When GaSrSb (Pnma, no. 62) is calculated with PBEsol, the bulk modulus is 36 GPa.